Q: What does TASK give for an O vacancy with 2 of its neighboring O swapped for 2 N, near the a-HfO2/a-InGaZn4O7 interface (0.6 Å from interface 1 on the amorphous InGaZn4O7 side) (remark: one site in one model; the defect moves or rebonds away from this site; includes a wider rearrangement of the stack; the same calculation in HSE06 missed its lab check)?
A: The transition level above valence band of amorphous InGaZn4O7 (+2/0) is 1.24 eV.

Task: estimate the TASK result for O_i point defect near the interface of a-Al2O3 on a-InGaZn4O7 (7.0 Å into the amorphous InGaZn4O7 from interface 2, bonded to 1 In + 3 Zn at charge +2, bonded to 1 Ga + 2 In + 1 Zn at charge -2) (remark: one site in one model; the glass itself may hold the carrier; the defect moves or rebonds away from this site; not converged with the cell's size; the same calculation in HSE06 missed its lab check).
Answer: transition level above valence band of amorphous InGaZn4O7 (0/-2) 0.43 eV